Simulation summary

an O vacancy with added F near the interface of orthorhombic Hf0.5Zr0.5O2(100) on amorphous SiO2, 5.7 Å into the amorphous SiO2 from interface 1 by HSE06 (remark: one site in one model; shallow levels aren't counted) → favoured charge state with the Fermi level at the valence band edge of orthorhombic Hf0.5Zr0.5O2 1 e, lowest-formation-energy charge state at the CBM of orthorhombic Hf0.5Zr0.5O2 -1 e